Computed values

Compound	Space group	Theory	Result
AgSbH2Cl8	C2/m, no. 12	r²SCAN+rVV10	4d-projected electron count per Ag site in the occupied bands 9.9; centroid of the occupied Ag 4d PDOS (E_VBM = 0) -1.72 eV; 5s-projected electron count per Sb site in the occupied bands 1.3; centroid of the occupied Sb 5s PDOS (E_VBM = 0) -11.26 eV; 5p-projected electron count per Sb site in the occupied bands 2.2; 1s-projected electron count per H site in the occupied bands 0.4
Bi4Ba7O	C2/m, no. 12	r²SCAN+rVV10	5p-projected electron count per Ba site in the occupied bands 5.9; centroid of the occupied Ba 5p PDOS (E_VBM = 0) -13.51 eV; 6s-projected electron count per Bi site in the occupied bands 1.8; centroid of the occupied Bi 6s PDOS (E_VBM = 0) -9.37 eV; 6p-projected electron count per Bi site in the occupied bands 4.8; centroid of the occupied Bi 6p PDOS (E_VBM = 0) -0.87 eV
NiSc	Pm-3m, no. 221	r2SCAN	3d-projected electron count per Sc site in the occupied bands 2.0; scandium 3d band centre (filled states only, Fermi level at zero) -2.22 eV; 3d-projected electron count per Ni site in the occupied bands 8.9; nickel 3d band centre (filled states only, Fermi level at zero) -2.12 eV
CrN4H12ICl2	C2/m, no. 12	r²SCAN+U+rVV10	3d-projected electron count per Cr site in the occupied bands 4.2; centroid of the occupied Cr 3d PDOS (E_VBM = 0) -1.96 eV; 2p-projected electron count per N site in the occupied bands 4.3; centroid of the occupied N 2p PDOS (E_VBM = 0) -5.75 eV; 1s-projected electron count per H site in the occupied bands 0.5; centroid of the occupied H 1s PDOS (E_VBM = 0) -6.87 eV
CeAsS	Pnma, no. 62	r2SCAN	5d-projected electron count per Ce site in the occupied bands 1.9; 4f-projected electron count per Ce site in the occupied bands 1.2; cerium 4f band centre (filled states only, Fermi level at zero) -0.43 eV; 4s-projected electron count per As site in the occupied bands 1.7; arsenic 4s band centre (filled states only, Fermi level at zero) -10.85 eV; 4p-projected electron count per As site in the occupied bands 3.3
δ-europium disilicate	Pnma, no. 62	r2SCAN	5d-projected electron count per Eu site in the occupied bands 1.1; centroid of the occupied Eu 5d PDOS (E_VBM = 0) -3.21 eV; 4f-projected electron count per Eu site in the occupied bands 6.2; centroid of the occupied Eu 4f PDOS (E_VBM = 0) -1.10 eV; 3p-projected electron count per Si site in the occupied bands 0.9; centroid of the occupied Si 3p PDOS (E_VBM = 0) -4.28 eV
CrCoLa2O6	P21/c, no. 14	r²SCAN+U	3d-projected electron count per Cr site in the occupied bands 4.1; centroid of the occupied Cr 3d PDOS (E_VBM = 0) -2.40 eV; 2p-projected electron count per O site in the occupied bands 4.9; centroid of the occupied O 2p PDOS (E_VBM = 0) -3.16 eV
SnHfRa2O6	Fm-3m, no. 225	r2SCAN	2p-projected electron count per O site in the occupied bands 5.2; centroid of the occupied O 2p PDOS (E_VBM = 0) -1.58 eV
K2Pb(SeO3)2	R-3m	r2SCAN	3p-projected electron count per K site in the occupied bands 6.0; centroid of the occupied K 3p PDOS (E_VBM = 0) -12.48 eV; 6s-projected electron count per Pb site in the occupied bands 1.9; centroid of the occupied Pb 6s PDOS (E_VBM = 0) -5.63 eV; 6p-projected electron count per Pb site in the occupied bands 0.9; centroid of the occupied Pb 6p PDOS (E_VBM = 0) -3.71 eV
ZnCu2Mn	Fm-3m, no. 225	r2SCAN	3d-projected electron count per Mn site in the occupied bands 5.7; manganese 3d band centre (filled states only, Fermi level at zero) -3.16 eV; 3d-projected electron count per Cu site in the occupied bands 9.8; copper 3d band centre (filled states only, Fermi level at zero) -3.37 eV; 3d-projected electron count per Zn site in the occupied bands 10; zinc 3d band centre (filled states only, Fermi level at zero) -7.52 eV
C4H8N2O4	Pbca, no. 61	r²SCAN+rVV10	2p-projected electron count per N site in the occupied bands 3.8; centroid of the occupied N 2p PDOS (E_VBM = 0) -5.05 eV
In2Ni4Y3	C2/m, no. 12	r2SCAN	5p-projected electron count per In site in the occupied bands 2.6; indium 5p band centre (filled states only, Fermi level at zero) -2.68 eV
Ru4PrB4	I41/acd, no. 142	r2SCAN	5d-projected electron count per Pr site in the occupied bands 2.1; praseodymium 5d band centre (filled states only, Fermi level at zero) -2.96 eV; 4d-projected electron count per Ru site in the occupied bands 7.2; ruthenium 4d band centre (filled states only, Fermi level at zero) -2.71 eV; 2p-projected electron count per B site in the occupied bands 2.4; boron 2p band centre (filled states only, Fermi level at zero) -4.03 eV
GaCu3Pt2	Pmm2, no. 25	r2SCAN	4p-projected electron count per Ga site in the occupied bands 2.4; gallium 4p band centre (filled states only, Fermi level at zero) -4.77 eV
UAc2O6	Immm, no. 71	r2SCAN	6d-projected electron count per Ac site in the occupied bands 1.0; centroid of the occupied Ac 6d PDOS (E_VBM = 0) -2.48 eV; 5f-projected electron count per Ac site in the occupied bands 0.4; centroid of the occupied Ac 5f PDOS (E_VBM = 0) -1.72 eV; 6d-projected electron count per U site in the occupied bands 1.6; centroid of the occupied U 6d PDOS (E_VBM = 0) -3.18 eV
C6H4N2S4	P21/c	r²SCAN+rVV10	3p-projected electron count per S site in the occupied bands 3.8; centroid of the occupied S 3p PDOS (E_VBM = 0) -4.59 eV
Ac4CeN5	I4, no. 79	r2SCAN	5f-projected electron count per Ac site in the occupied bands 0.3; actinium 5f band centre (filled states only, Fermi level at zero) -2.52 eV; 2p-projected electron count per N site in the occupied bands 3.9; nitrogen 2p band centre (filled states only, Fermi level at zero) -2.48 eV
Ni6Pt5	P1	r2SCAN	3d-projected electron count per Ni site in the occupied bands 8.7; nickel 3d band centre (filled states only, Fermi level at zero) -2.17 eV; 5d-projected electron count per Pt site in the occupied bands 9.0; platinum 5d band centre (filled states only, Fermi level at zero) -3.74 eV
Cs2LiNd(BO3)2	Pbcm	r2SCAN	5p-projected electron count per Cs site in the occupied bands 5.9; centroid of the occupied Cs 5p PDOS (E_VBM = 0) -6.79 eV; 5d-projected electron count per Nd site in the occupied bands 1.2; centroid of the occupied Nd 5d PDOS (E_VBM = 0) -2.30 eV; 2p-projected electron count per B site in the occupied bands 1.1; centroid of the occupied B 2p PDOS (E_VBM = 0) -3.60 eV
Ag2Mg3La2	C2/m, no. 12	r2SCAN	5d-projected electron count per La site in the occupied bands 2.7; lanthanum 5d band centre (filled states only, Fermi level at zero) -1.47 eV; 4f-projected electron count per La site in the occupied bands 0.1; lanthanum 4f band centre (filled states only, Fermi level at zero) -1.27 eV; 4d-projected electron count per Ag site in the occupied bands 9.8; silver 4d band centre (filled states only, Fermi level at zero) -5.31 eV
RbYMo2O8	P-3m1	r2SCAN	2p-projected electron count per O site in the occupied bands 4.8; centroid of the occupied O 2p PDOS (E_VBM = 0) -1.52 eV
BaAgBiSe3	P21/m	r²SCAN+rVV10	4d-projected electron count per Ag site in the occupied bands 9.9; centroid of the occupied Ag 4d PDOS (E_VBM = 0) -3.67 eV; 5p-projected electron count per Ba site in the occupied bands 6.0; centroid of the occupied Ba 5p PDOS (E_VBM = 0) -12.94 eV; 6s-projected electron count per Bi site in the occupied bands 2.0; centroid of the occupied Bi 6s PDOS (E_VBM = 0) -10.37 eV
VRuAs	P-62m	r2SCAN	4p-projected electron count per As site in the occupied bands 3.6; arsenic 4p band centre (filled states only, Fermi level at zero) -4.96 eV
Fe3(O2)4(PO4)2	P-1	r²SCAN+U+rVV10	3d-projected electron count per Fe site in the occupied bands 5.9; centroid of the occupied Fe 3d PDOS (E_VBM = 0) -4.68 eV; 3p-projected electron count per P site in the occupied bands 1.0; centroid of the occupied P 3p PDOS (E_VBM = 0) -6.08 eV; 2p-projected electron count per O site in the occupied bands 4.5; centroid of the occupied O 2p PDOS (E_VBM = 0) -4.42 eV